First-principles data

Compound, Case, Method, Remark, Result
the reaction MoO2I2* → MoOI2* + O* on Mo(321) precovered with 16.2 B per nm², 1.11 nm² cell, RPBE//rev-vdW-DF2, the saddle has no imaginary mode on a rigid slab; the surface itself rearranges; the search may have missed a lower arrangement of the layer, "transition-state energy relative to the gas-phase reactant -0.79 eV; coverage-induced shift of the transition-state energy from its clean-surface value, both relative to the gas phase 3.93 eV"
bond cleavage in CH₃CH₂I* to yield CH₂CH₂I* and H* on Rh(111) with an acetylacetonate adlayer of 1.9 ligands nm⁻², "1.57 nm² cell, acac: acetylacetonate", RPBE//rev-vdW-DF2, any barrier to entering the layer is left out, transition-state energy relative to the gas-phase reactant 1.44 eV
the reaction CH3OH* → CH3O* + H* on Ru(0001) precovered with 5.9 CH3 per nm², 1.02 nm² cell, optB88-vdW//rev-vdW-DF2, the same calculation in rev-vdW-DF2 missed its lab check on clean surfaces' barriers; any barrier to entering the layer is left out, transition-state energy relative to the gas-phase reactant -0.05 eV
reaction IrCp(CO)2* → Ir(cyclo[CCHCHCHCH])(CO)2* + H* on Ir(111) precovered with 1.9 (Cp) per nm², 1.61 nm² cell, optB88-vdW//rev-vdW-DF2, the same calculation in rev-vdW-DF2 missed its lab check on clean surfaces' barriers; the layer has a lower arrangement that the search missed, "transition-state energy relative to the gas-phase reactant -2.32 eV; coverage-induced shift of the transition-state energy from its clean-surface value, both relative to the gas phase 0.33 eV"